DFT results

Fe₅Co₃ intermetallic (R-3m, No. 166) was studied in r²SCAN, where its fractional change in magnetic moment per fractional change in volume equals 0.37 and its bulk modulus equals 205 GPa.
C12H14N4O8P2 (P-1) was studied in r2SCAN+rVV10, where its number of electrons in occupied 2p states per C atom equals 2.8, its VBM-referenced center of mass of the occupied C 2p partial DOS equals -4.63 eV, its number of electrons in occupied 1s states per H atom equals 0.6, its VBM-referenced center of mass of the occupied H 1s partial DOS equals -6.00 eV, its number of electrons in occupied 3p states per P atom equals 1.1 and its VBM-referenced center of mass of the occupied P 3p partial DOS equals -5.03 eV.
CeAs2P3 (P21/m) was studied in r²SCAN, where its partial DOS of Ce 5d states at EF per eV and Ce atom equals 0.033, its partial DOS of Ce 4f states at EF per eV and Ce atom equals 0.036, its partial DOS of As 4s states at EF per eV and As atom equals 0.001, its partial DOS of As 4p states at EF per eV and As atom equals 0.050 and its partial DOS of P 3p states at EF per eV and P atom equals 0.016.
Within r2SCAN+rVV10, La₆SiSb₂S₃ (C2/m, No. 12) is found to have an intraband plasma frequency of 3.21 eV, a vF,rms of 5.70 ×10⁵ m/s, a bulk resistivity × electron mean free path of 28.1 ×10⁻¹⁶ Ω m², a smallest principal plasma frequency of 3.09 eV, a ħω_p (max) of 3.30 eV and a resistivity scaling figure of merit ρλ for the best axis of 26.8 ×10⁻¹⁶ Ω m².